DFT results

- ordered Ge0.75Si0.25(10-10) surface [P63mc], 10.2 Å layer with hydrogen surface passivation: HSE06@PBE calculated direct gap E_g,dir 1.500 eV
- WNbSe4 [P-6m2], neutral Nb_W defect, 24 atoms/cell: optB88-vdW D(E) averaged from about 0.4 eV below to about 0.4 eV above E_F 0.577 states/eV per atom
- 2H-SnS2 [P-3m1], sheet, 3 layers: PBEsol+D3(BJ) CBM depth below vacuum 5.25 eV [observed: SnS2 (P-3m1): electron affinity 4.16 eV (single crystal, 300 K, slight surface contamination, possible band bending, XPS and IPES)]
- ordered Hf0.25Zr0.5Ti0.25O2(010) surface [Cmmm], 10.3 Å slab: PBE ionization potential (IP) 6.80 eV